HSE06 run on beta-gallium sesquioxide (space group C2/m, monoclinic), complex of a Li-for-Ga substitution and a F-for-O substitution, charge +2, spin 3/2, on the Ga site with 4 O at a mean 1.84 Å and the O site with 4 Ga at a mean 2.01 Å, about Cs symmetry, nucleus: Ga with 6 O at 1.93 to 2.06 Å, 4.4 Å from the atom with the most spin, mean of 2 alike (remark: the ground state is unsure; the sign means little, as η is near 1) finished: quadrupole coupling eQVzz/h of ⁶⁹Ga = 10.6 MHz, field-gradient asymmetry η = 0.98
r2SCAN on HSE06 geometries run on gallium mononitride, Ru-for-Ga substitution, charge -1, spin 2, about Cs symmetry, nucleus: Ga with 4 N at 1.90 to 1.97 Å, 3.16 Å from the atom with the most spin, mean of 2 alike (remark: the ground state is unsure) finished: quadrupole coupling eQVzz/h of ⁶⁹Ga = -12.3 MHz, net spin on the atom (in its Voronoi cell) = 0.010 electrons